Simulation summary

crystal, case, theory, remark, formation energy of the final state from the neutral dangling bond and gas-phase HF [eV]
"near-interface Si dangling bond with Si-Ge, Si-O and Si-Si back bonds in the stack of SiO2 on Si0.5Ge0.5(001) biaxially strained to match Si", "0.7 Å into the Si0.5Ge0.5 from interface 2, total charge 0, reaction: Si• + HF → Si-F + H", HISS, "one path at one site in one model; the released atom ends up bonded, not free; an end point may not be fully relaxed; the path dips below its end; not checked against measurements", -0.42